Task: estimate the PBEsol result for Au₇Rh (space group Fm3̄m, #225).
Answer: average DOS within approximately ±0.4 eV of the Fermi level 0.580 states/eV per atom

Q: What does PBEsol give for a (001) surface slab of SrGe (about 10 Å thick, with Ca for the outermost Sr)?
A: The electron work function is 3.54 eV.

Task: estimate the PBEsol result for FeCa₂N₂(001) (space group C2/m, #12) (16.9 Å film) (remark: not the ground state).
Answer: average distance from each atom to its closest neighbor 2.008 Å, vertical distance between the film's topmost and bottommost nuclei 15.53 Å and separation of the closest pair of atoms 1.738 Å

Q: What does BEEF-vdW give for Pt substituting for Ru in NbRu2Al (space group Fm-3m) (1 in 16)?
A: The average DOS within approximately ±0.4 eV of the Fermi level is 0.417 states/eV per atom.

Q: What does LDA give for CdO(112̄0) (space group P6₃/mmc, #194) (9.6 Å film)?
A: The electron affinity χ is 5.52 eV.

Task: estimate the HSE12 result for Zn₃CuAg₂(010) (space group Cmmm, #65) (19.0 Å film).
Answer: average DOS within approximately ±0.2 eV of the Fermi level 0.213 states/eV per atom

Task: estimate the HSE06 result for Zr incorporated on the Hf sublattice (Zr(Hf)) in PtHfSi (space group Pnma, #62) (1 in 8).
Answer: substitutional energy -0.26 eV

Task: estimate the r2SCAN result for VHf₄C₅(110) (space group I4/mmm, #139) (9.1 Å film).
Answer: average distance from each atom to its closest neighbor 2.174 Å, vertical distance between the film's topmost and bottommost nuclei 6.990 Å and separation of the closest pair of atoms 1.925 Å

Task: estimate the optB88-vdW result for a two-dimensional structure of PtSnSe₄ (space group C2/m, #12) (2 layers).
Answer: electron band mass 0.50 m0

Q: What does PBEsol give for HgAlGaSe2 (space group C2/m)?
A: The longitudinal acoustic velocity (polycrystalline average) is 2.429 km s⁻¹, the vt (polycrystal) is 1.331 km s⁻¹ and the θD from elastic constants is 148.2 K.

Task: estimate the r2SCAN result for InSc₂Mg(110) (space group Pmmm, #47) (10.3 Å film).
Answer: theoretical Eg 0.00 eV

Task: estimate the BEEF-vdW result for a neutral W vacancy defect (Vac(W)) (site 1 of 2) in Co₃Ir₃W₂ (space group P6̄m2, #187) (24-atom cell).
Answer: average DOS within approximately ±0.4 eV of the Fermi level 0.972 states/eV per atom, spin polarization around the Fermi energy -4.55 %, net spin magnetization integrated over the cell 3.713 μ_B and largest atomic spin magnetic moment 0.492 μ_B